First-principles data

Sc2CuGa3(11-20) (space group P3m1) (6.3 Å film) was studied in DFT-r2SCAN, where its density of states within about 0.2 eV of the Fermi energy equals 0.750 states/eV per atom.
Within DFT-PBEsol, ScCoC2 (space group P4/nmm) is found to have a density of states within about 0.2 eV of the Fermi energy of 0.173 states/eV per atom.
Within v2-sregTM, a sheet of ReOF2 (space group C2/m) (1 layer) is found to have a density of states within about 0.2 eV of the Fermi energy of 0.190 states/eV per atom.
Within TM, Y2ZnIn(110) (space group Fm-3m) (12.8 Å film) (remark: doubtful) is found to have a density of states within about 0.2 eV of the Fermi energy of 0.993 states/eV per atom.
Within DFT-PBEsol, V2WSi6(001) (space group C222) (12.7 Å film) is found to have a density of states within about 0.2 eV of the Fermi energy of 0.627 states/eV per atom, a spin polarization around the Fermi energy of -14.90 % and a largest single-site spin moment (m_max) of 0.655 Bohr magnetons.
Ca2Sc2Sb2P (space group I4/mmm) was studied in DFT-HSE06, where its density of states within about 0.2 eV of the Fermi energy equals 0.525 states/eV per atom.
TiSiSb (space group P4/nmm) was studied in N12-SX, where its density of states within about 0.2 eV of the Fermi energy equals 0.356 states/eV per atom.
Within DFT-PBEsol, Ni3Cu2Al5(100) (space group Cmmm) (6.1 Å film) is found to have a density of states within about 0.2 eV of the Fermi energy of 0.456 states/eV per atom.